bare (111)-oriented copper surface, O atom (bonded to H and C) of intact adsorbed acetic acid, surface coverage 1.14 nm⁻² by r²SCAN on r²SCAN+rVV10 geometries → ground-state Bader charge of O -1.23 e, Bader charge on O in the core-hole state, including the charge of the hole -0.80 e, adsorbate's uptake of Bader electrons in response to core ionisation (overstates the charge transfer) 0.60
bare (111)-oriented aluminum surface, O atom (bonded to Mo, and to Al of the surface; one of 2 alike) of intact adsorbed MoO2Cl2, surface coverage 0.91 nm⁻² by r²SCAN on r²SCAN+rVV10 geometries (remark: partly dissociated, with a bond stretched by over 18%; at best metastable, as a reacted form is lower) → ground-state Bader charge of O -1.23 e, Bader charge on O in the core-hole state, including the charge of the hole -0.82 e, adsorbate's uptake of Bader electrons in response to core ionisation (overstates the charge transfer) 0.77, peak-to-peak variation of the initial-state oxygen 1s shift among like atoms 0.32 eV
bare Ru(0001), O atom (in CO; bonded to C) of reacted W(CO)6 (split into C5O5W (on Ru) and CO (on Ru)), coverage 0.99 per nm² by r²SCAN on r²SCAN+rVV10 geometries (remark: other products may be lower) → ground-state Bader charge of O -1.09 e, Bader charge on O in the core-hole state, including the charge of the hole -0.73 e, adsorbate's uptake of Bader electrons in response to core ionisation (overstates the charge transfer) 0.95
bare RuAl(110), O atom (in C2H5O; bonded to C, and to Al and Ru of the surface) of reacted Si(OEt)4 (split into C6H15O3Si (on Al and Ru) and C2H5O (on Al and Ru)), coverage 1.00 per nm² by r²SCAN on r²SCAN+rVV10 geometries (remark: other products may be lower) → ground-state Bader charge of O -1.30 e, Bader charge on O in the core-hole state, including the charge of the hole -0.81 e, adsorbate's uptake of Bader electrons in response to core ionisation (overstates the charge transfer) 0.50
W(110)/a-SiO2/W(110) MIM structure with 1.8 added oxygen atoms per nm², O atom (bonded to 3 W at 2.00 to 2.12 Å; 1.1 Å outside the electrode's outer plane) in a stack by r²SCAN (remark: one small model of the interface; the stack has a lower, rebuilt form) → ground-state Bader charge of O -1.16 e
amorphous Al2O3 with 7.2 OH per nm², O atom (bonded to C and Ti, and to Al of the surface) of intact adsorbed Ti(OMe)4, coverage 0.90 per nm² by r²SCAN on r²SCAN+rVV10 geometries (remark: one small patch, and a learned potential made the glass; the surface is metastable, as it has a lower form) → ground-state Bader charge of O -1.29 e, Bader charge on O in the core-hole state, including the charge of the hole -0.77 e, adsorbate's uptake of Bader electrons in response to core ionisation (overstates the charge transfer) 0.13
hafnon (hafnium(IV) silicate), antisite Si on the Hf sublattice (SiHf), charge -2, atom: O with 1 Si at 1.59 Å and 1 Hf at 2.06 Å, 2.6 Å from the defect by r²SCAN → ground-state Bader charge of O -1.47 e, defect-induced change in the Bader charge on oxygen 0.01 e
hydroxylated monoclinic HfO2(-111), with 2.3 terminal OH and 2.3 bridging OH per nm², surface O atom (bonded to 3 Hf, and to Si of the adsorbate; 1.3 Å below the adsorbate-free surface's top heavy atom) beside intact adsorbed trisilylamine, coverage 0.76 per nm² by r²SCAN on r²SCAN+rVV10 geometries → ground-state Bader charge of O -1.45 e, Bader charge on O in the core-hole state, including the charge of the hole -0.88 e
pristine (101) facet of anatase TiO2, surface O atom (bonded to Ti, and to Mo of the adsorbate; 1.1 Å above the adsorbate-free surface's top heavy atom) beside the adsorbed product of the step MoO2Cl* → MoO2* + Cl* (earlier: MoO2Cl2 dissociates at its bond to Cl), surface coverage 0.86 nm⁻² by r²SCAN on r²SCAN+rVV10 geometries (remark: the product may have lower forms) → ground-state Bader charge of O -1.00 e, Bader charge on O in the core-hole state, including the charge of the hole -0.66 e
bare IrO2(110), surface O atom (bonded to 2 Ir; level with the surface's top heavy atom; one of 6 alike) by r²SCAN on r²SCAN+rVV10 geometries (remark: the thin slab distorts) → ground-state Bader charge of O -0.77 e, Bader charge on O in the core-hole state, including the charge of the hole -0.61 e
amorphous SiO2 with 2.1 OSiMe3 and 2.1 OH per nm², O atom (in CH2O2; bonded to H and C; donating an H bond to O) of reacted HCOOH (turned into C2H5O2 (with CH3 from the slab, on Si)), coverage 0.69 per nm² by r²SCAN on r²SCAN+rVV10 geometries (remark: one small patch, and a learned potential made the glass; the surface is metastable, as it has a lower form; other products may be lower) → ground-state Bader charge of O -1.19 e, Bader charge on O in the core-hole state, including the charge of the hole -0.73 e, adsorbate's uptake of Bader electrons in response to core ionisation (overstates the charge transfer) 0.33
pristine TiN(100), O atom (bonded to C, and to Ti of the surface; accepting an H bond from O) of intact adsorbed acetylacetone (enol), surface coverage 0.86 nm⁻² by r²SCAN on r²SCAN+rVV10 geometries → ground-state Bader charge of O -1.23 e, Bader charge on O in the core-hole state, including the charge of the hole -0.75 e, adsorbate's uptake of Bader electrons in response to core ionisation (overstates the charge transfer) 0.50
bare GaAs(110), O atom (bonded to H and C; donating an H bond to O) of intact adsorbed acetylacetone (enol), coverage 0.74 per nm² by r²SCAN on r²SCAN+rVV10 geometries → ground-state Bader charge of O -1.21 e
β-Si3N4(0001) surface with 6.0 OH and 6.0 NH groups per nm², surface O atom (bonded to Si, and to Hf of the adsorbate; level with the adsorbate-free surface's top heavy atom) beside the adsorbed product of the step O-H* + HfCl4 → O-HfCl3* + HCl, surface coverage 0.67 nm⁻² by r²SCAN on r²SCAN+rVV10 geometries (remark: the surface is metastable, as it has a lower form; the product may have lower forms) → ground-state Bader charge of O -1.41 e, Bader charge on O in the core-hole state, including the charge of the hole -0.83 e
gaseous propionic acid (EtCOOH), O atom (bonded to C), isolated gas-phase molecule by r²SCAN on r²SCAN+rVV10 geometries → ground-state Bader charge of O -1.20 e, Bader charge on O in the core-hole state, including the charge of the hole -0.66 e
bixbyite diindium trioxide, C–H complex (C_O–H_i), in the q = +1 charge state by r²SCAN → O Bader charge (one atom, 4.8 Å from the defect center) -1.28 e
hexagonal lanthanum sesquioxide (space group P-3m1), La vacancy defect (VLa), in the q = -3 charge state by r²SCAN → mean Bader charge on 3 O atoms at 2.5 Å from the defect centre -1.33 e, mean Bader charge on 2 O atoms at 3.0 Å from the defect centre -1.42 e, O Bader charge (one atom, 3.1 Å from the defect center) -1.42 e, O Bader charge (one atom, 3.3 Å from the defect center) -1.37 e, O Bader charge (one atom, 3.6 Å from the defect center) -1.37 e, mean Bader charge on 3 La atoms at 3.7 Å from the defect centre 2.09 e
pristine GaN(10-10), O atom (bonded to H and C; donating an H bond to N) of intact adsorbed acetic acid, surface coverage 1.01 nm⁻² by r²SCAN on r²SCAN+rVV10 geometries (remark: at best metastable, as a reacted form is lower) → ground-state Bader charge of O -1.27 e, Bader charge on O in the core-hole state, including the charge of the hole -0.78 e, adsorbate's uptake of Bader electrons in response to core ionisation (overstates the charge transfer) 0.32
hydroxylated (001) surface of monoclinic ZrO2 with 7.5 bridging OH groups per nm², surface O atom (bonded to 2 Zr, and to Hf of the adsorbate; 0.7 Å below the adsorbate-free surface's top heavy atom) beside the adsorbed product of the step O-H* + HfCl4 → O-HfCl3* + HCl, surface coverage 0.93 nm⁻² by r²SCAN on r²SCAN+rVV10 geometries (remark: the product may have lower forms) → ground-state Bader charge of O -1.32 e, Bader charge on O in the core-hole state, including the charge of the hole -0.81 e
gaseous tetrakis(isocyanato)silane (Si(NCO)4), O atom (bonded to C; one of 4 alike), isolated gas-phase molecule by r²SCAN on r²SCAN+rVV10 geometries → ground-state Bader charge of O -1.11 e, Bader charge on O in the core-hole state, including the charge of the hole -0.61 e, peak-to-peak variation of the initial-state oxygen 1s shift among like atoms 0.06 eV
wurtzite zinc monoxide, Al–vacancy complex (AlZn–VZn), charge -1, atom: O with 1 Al at 1.73 Å and 2 Zn at 1.93 to 1.94 Å, 1.7 Å from the defect by r²SCAN → ground-state Bader charge of O -1.43 e, defect-induced change in the Bader charge on oxygen -0.16 e
monoclinic gallium sesquioxide, Au replacing Ga (AuGa), charge +2, on the Ga site with 6 O at 1.94 to 2.07 Å, atom: O with 2 Ga at 1.89 to 2.01 Å and 1 Au at 2.00 Å, 2.0 Å from the defect by r²SCAN → ground-state Bader charge of O -1.04 e, defect-induced change in the Bader charge on oxygen 0.26 e
TiN(001)/a-HfO2/TiN(001) (+5.2 O/nm²), added O atom (bonded to 5 Ti at 2.07 to 2.26 Å; in the electrode's outer plane) at O on N's site (in the electrode's outer plane) in a stack by r²SCAN (remark: one small model of the interface; the stack has a lower, rebuilt form) → ground-state Bader charge of O -1.39 e
rhodium aluminide (RhAl) (space group Pm-3m), O interstitial migration, highest saddle point along the three-dimensional migration path, O adjacent to 3 Al and 2 Rh by r²SCAN → q_Bader(O) -1.55 e, Bader atomic volume of oxygen 9.6 Å³
orthorhombic Hf0.5Zr0.5O2 between TiN(111) electrodes with 5.6 more O per nm², O atom (bonded to 3 Ti at 2.17 to 2.27 Å and 2 Zr at 2.18 to 2.43 Å; 3.3 Å from the defect's centre; 1.4 Å outside the electrode's outer plane that the polarization points away from) at Cl on O's site (1.6 Å into the orthorhombic Hf0.5Zr0.5O2 from the electrode's outer plane that the polarization points away from) in a stack by r²SCAN (remark: one small model of the interface; the oxide has a head-to-head domain wall) → ground-state Bader charge of O -1.41 e
tetragonal rutile tin(IV) oxide, Ga–Ta complex (GaSn–TaSn), in the q = 0 charge state by r²SCAN → mean Bader charge on 2 O atoms at 1.3 Å from the defect centre -1.24 e, mean Bader charge on 2 O atoms at 2.5 Å from the defect centre -1.27 e, mean Bader charge on 2 O atoms at 2.6 Å from the defect centre -1.28 e, mean Bader charge on 2 O atoms at 3.3 Å from the defect centre -1.29 e, mean Bader charge on 2 O atoms at 3.5 Å from the defect centre -1.29 e, mean Bader charge on 2 O atoms at 3.9 Å from the defect centre -1.29 e
bare (111)-oriented iridium surface, O atom (in CO; bonded to C; one of 2 alike) of reacted Cr(CO)6 (split into C4CrO4 (on Ir) and 2 × CO (on Ir)), surface coverage 0.98 nm⁻² by r²SCAN on r²SCAN+rVV10 geometries (remark: other products may be lower) → ground-state Bader charge of O -1.10 e, Bader charge on O in the core-hole state, including the charge of the hole -0.69 e, adsorbate's uptake of Bader electrons in response to core ionisation (overstates the charge transfer) 0.97
Si(100)-(2×1), with one OH and one H on each dimer, and every OH on the same side of the row, surface O atom (bonded to H and Si, and to B of the adsorbate; donating an H bond to O; 0.1 Å below the adsorbate-free surface's top heavy atom) beside intact adsorbed BCl3, coverage 0.85 per nm² by r²SCAN on r²SCAN+rVV10 geometries (remark: at best metastable, as a reacted form is lower) → ground-state Bader charge of O -1.57 e, Bader charge on O in the core-hole state, including the charge of the hole -0.97 e
OH-terminated amorphous Ta2O5 (4.7 OH nm⁻²), surface O atom (bonded to 2 Ta; 3.0 Å below the surface's top heavy atom; one of 10 alike) by r²SCAN on r²SCAN+rVV10 geometries (remark: one small patch, and a learned potential made the glass; the surface is metastable, as it has a lower form) → ground-state Bader charge of O -1.19 e, Bader charge on O in the core-hole state, including the charge of the hole -0.73 e, peak-to-peak variation of the initial-state oxygen 1s shift among like atoms 0.56 eV
bare Mo(110), O atom (bonded to C and Si, and to Mo of the surface) of intact adsorbed SiMe3(OEt), coverage 0.89 per nm² by r²SCAN on r²SCAN+rVV10 geometries → ground-state Bader charge of O -1.39 e, Bader charge on O in the core-hole state, including the charge of the hole -0.83 e, adsorbate's uptake of Bader electrons in response to core ionisation (overstates the charge transfer) 0.36
TiSi2 (space group Cmcm), interstitial O, most stable site, O next to 2 Si and 2 Ti by r²SCAN → q_Bader(O) -1.71 e, Bader atomic volume of oxygen 9.9 Å³
gaseous bis(acetylacetonato)zinc (Zn(acac)2), O atom (bonded to C and Zn; one of 4 alike), isolated gas-phase molecule by r²SCAN on r²SCAN+rVV10 geometries → ground-state Bader charge of O -1.21 e, Bader charge on O in the core-hole state, including the charge of the hole -0.71 e